| crystal | space group | system | method | ionization potential (IP) [eV] |
|---|---|---|---|---|
| wurtzite SiGe (101̄0) surface | P6₃mc | 3.4 Å thick hydrogen-passivated film | PBE | 4.91 |
| InN (101̄0) surface | - | thickness t = 12.3 Å | HSE06 | 5.70 |